[r2SCAN+rVV10] Y₅NiS₄ (C2/m): shear modulus = 51 GPa, Young's modulus (Y) = 129 GPa
[G₀W₀@r2SCAN] Cd₄TeS₃ (R3m): one-shot GW band gap = 0.94 eV